Calculated properties

crystal	space group	theory	volume [Å3/atom]
OsZnPb<sub>2</sub>O<sub>6</sub>	C2/m, no. 12	DFT (r2SCAN)	12.6